First-principles data

According to HSE06, CuHg2AlSe4 in I-42m has a calculated band gap of 0.9 eV.

According to PBEsol, monoclinic Mg<sub>3</sub>Zn<sub>3</sub>GeO<sub>8</sub> in C2/m, no. 12 has a formation energy of -2.0 eV per atom.